Y₄PtAsTe₂ (#10)
functional: r2SCAN+rVV10
product of resistivity and electron mean free path along the least favourable axis: 34.0 ×10⁻¹⁶ Ω m²

Ni₈AlGe₂ (#12)
functional: r²SCAN
product of resistivity and electron mean free path along the least favourable axis: 10.8 ×10⁻¹⁶ Ω m²

PtRuO4 (Cmmm)
functional: r²SCAN
product of resistivity and electron mean free path along the least favourable axis: 639 ×10⁻¹⁶ Ω m²

Y₂Ni₃PtSi₄ (#115)
functional: r²SCAN
product of resistivity and electron mean free path along the least favourable axis: 20.0 ×10⁻¹⁶ Ω m²
degree of transport spin polarisation: 13 %

La₂SnBi₆ (#12)
functional: r2SCAN+rVV10
product of resistivity and electron mean free path along the least favourable axis: 30.2 ×10⁻¹⁶ Ω m²

Y₄BS₃ (#65)
functional: r²SCAN
product of resistivity and electron mean free path along the least favourable axis: 27.1 ×10⁻¹⁶ Ω m²

Zr₄AuGa₃ (#25)
functional: r²SCAN
product of resistivity and electron mean free path along the least favourable axis: 42.8 ×10⁻¹⁶ Ω m²

Sc₁₂C₅O (#12)
functional: r²SCAN
product of resistivity and electron mean free path along the least favourable axis: 165 ×10⁻¹⁶ Ω m²
degree of transport spin polarisation: 8 %

Y5Pt2Bi (I4/mcm)
functional: r²SCAN
product of resistivity and electron mean free path along the least favourable axis: 33.3 ×10⁻¹⁶ Ω m²

ordered LaSn₀.₅Si₀.₅ (#11)
functional: r²SCAN
product of resistivity and electron mean free path along the least favourable axis: 76.3 ×10⁻¹⁶ Ω m²

BaAu₁₁Si (#12)
functional: r²SCAN
product of resistivity and electron mean free path along the least favourable axis: 24.3 ×10⁻¹⁶ Ω m²

MgPdSn3 (C2/m)
functional: r²SCAN
product of resistivity and electron mean free path along the least favourable axis: 30.6 ×10⁻¹⁶ Ω m²

CrSnTe₃ (#11)
functional: r2SCAN+rVV10
product of resistivity and electron mean free path along the least favourable axis: 67.8 ×10⁻¹⁶ Ω m²
degree of transport spin polarisation: -20 %

Y₂MgPd₂ (#71)
functional: r²SCAN
product of resistivity and electron mean free path along the least favourable axis: 24.8 ×10⁻¹⁶ Ω m²

Sc2ZrSe (Cmcm)
functional: r²SCAN
product of resistivity and electron mean free path along the least favourable axis: 50.7 ×10⁻¹⁶ Ω m²

Sc₃MgAg₂ (#123)
functional: r²SCAN
product of resistivity and electron mean free path along the least favourable axis: 13.7 ×10⁻¹⁶ Ω m²

Sc₂RhGa₅ (#139)
functional: r²SCAN
product of resistivity and electron mean free path along the least favourable axis: 14.5 ×10⁻¹⁶ Ω m²

YMg₃Pt₂ (#26)
functional: r²SCAN
product of resistivity and electron mean free path along the least favourable axis: 26.7 ×10⁻¹⁶ Ω m²

Ba₃Mg₇Zn₄ (#12)
functional: r²SCAN
product of resistivity and electron mean free path along the least favourable axis: 38.2 ×10⁻¹⁶ Ω m²

ZrCuGaGe (#129)
functional: r²SCAN
product of resistivity and electron mean free path along the least favourable axis: 12.9 ×10⁻¹⁶ Ω m²

Ta₁₀Ge₇ (#162)
functional: r²SCAN
product of resistivity and electron mean free path along the least favourable axis: 21.4 ×10⁻¹⁶ Ω m²

Y₂IrP (#38)
functional: r²SCAN
product of resistivity and electron mean free path along the least favourable axis: 112 ×10⁻¹⁶ Ω m²

Rb₃PaNp₂Se₆ (#12)
functional: r2SCAN+rVV10
product of resistivity and electron mean free path along the least favourable axis: 196 ×10⁻¹⁶ Ω m²
degree of transport spin polarisation: 100 %

Ca₂NiAu₃Ga₄ (#115)
functional: r²SCAN
product of resistivity and electron mean free path along the least favourable axis: 47.6 ×10⁻¹⁶ Ω m²

Sr₅Au₂Ga (#140)
functional: r²SCAN
product of resistivity and electron mean free path along the least favourable axis: 40.8 ×10⁻¹⁶ Ω m²
degree of transport spin polarisation: 13 %

Ca₃Au₅Zn₆ (#59)
functional: r²SCAN
product of resistivity and electron mean free path along the least favourable axis: 29.2 ×10⁻¹⁶ Ω m²

Hf₂Zn₃Al (#25)
functional: r²SCAN
product of resistivity and electron mean free path along the least favourable axis: 21.5 ×10⁻¹⁶ Ω m²

Nb₂Ni₂Au (#127)
functional: r²SCAN
product of resistivity and electron mean free path along the least favourable axis: 21.7 ×10⁻¹⁶ Ω m²

V6CoRh5 (Immm)
functional: r²SCAN
product of resistivity and electron mean free path along the least favourable axis: 10.6 ×10⁻¹⁶ Ω m²
degree of transport spin polarisation: -5 %

EuAu2AlSi (P4/nmm)
functional: r²SCAN
product of resistivity and electron mean free path along the least favourable axis: 18.8 ×10⁻¹⁶ Ω m²

W2Ni3Ir4 (C2/m)
functional: r²SCAN
product of resistivity and electron mean free path along the least favourable axis: 11.8 ×10⁻¹⁶ Ω m²

Mn₂Si (#194)
functional: r²SCAN
product of resistivity and electron mean free path along the least favourable axis: 16.1 ×10⁻¹⁶ Ω m²
degree of transport spin polarisation: 85 %